La₂Si₃O₉ (P6₃/m, no. 176), mobile electrons | HSE06+SOC | Seebeck coefficient at 600 K (doping 1e+18 per cm³): -637 μV/K | Seebeck coefficient at 600 K (doping 1e+19 per cm³): -439 μV/K | Seebeck coefficient at 600 K (doping 1e+20 per cm³): -250 μV/K | Seebeck coefficient at 600 K (doping 1e+21 per cm³): -96 μV/K
defect chalcopyrite In₂CdSe₄ | r²SCAN+rVV10 and r²SCAN | strongest infrared line: 198 cm-1 | strongest infrared line's intensity: 478 km/mol | total infrared intensity: 1164 km/mol | highest polar longitudinal frequency: 233 cm-1
Zn2GaPN4 (I-4) | r²SCAN (remark: signs depend on the cell's orientation) | Pockels coefficient (r41): -0.61 pm/V | Pockels coefficient (r63): -0.59 pm/V | Pockels coefficient (r51): 0.09 pm/V | Pockels coefficient (r13): 0.07 pm/V
Ti9SnO20 (C2/m), holes | HSE06+SOC | Seebeck coefficient at 900 K (doping 1e+18 per cm³): 706 μV/K | Seebeck coefficient at 900 K (doping 1e+19 per cm³): 508 μV/K | Seebeck coefficient at 900 K (doping 1e+20 per cm³): 311 μV/K | Seebeck coefficient at 900 K (doping 1e+21 per cm³): 127 μV/K
pyrite-type MgTe₂ (Pa3̄, no. 205) | r²SCAN+rVV10 | mean on site force constant (Mg): 60 N/m | mean on site force constant (Te): 96 N/m
NaLi2PO4 (Pnma), holes | r²SCAN+SOC (remark: The holes are so heavy that they may hop rather than move in bands, which the calculation assumes) | Seebeck coefficient at 300 K (doping 1e+18 per cm³): 769 μV/K | Seebeck coefficient at 300 K (doping 1e+19 per cm³): 571 μV/K | Seebeck coefficient at 300 K (doping 1e+20 per cm³): 373 μV/K | Seebeck coefficient at 300 K (doping 1e+21 per cm³): 180 μV/K
X1-Lu₂SiO₅ | r²SCAN | rms displacement at 298 K (O, a): 0.082 Å | rms displacement at 298 K (O, b): 0.073 Å | rms displacement at 298 K (O, c): 0.082 Å
SnB₂S₄ (Cccm, no. 66), valence-band holes | r²SCAN+SOC | Seebeck coefficient at 600 K (doping 1e+18 per cm³): 642 μV/K | Seebeck coefficient at 600 K (doping 1e+19 per cm³): 444 μV/K | Seebeck coefficient at 600 K (doping 1e+20 per cm³): 248 μV/K | Seebeck coefficient at 600 K (doping 1e+21 per cm³): 78 μV/K